KCuS (space group Cmcm) | AM05 | ΔH_f -0.69 eV atom⁻¹